Calculated properties

| compound | symmetry | functional | formation energy [eV/atom] |
|---|---|---|---|
| CuCo7 | P4/mmm, no. 123 | MACE-MPA-0 (machine-learned potential) | 0.05 |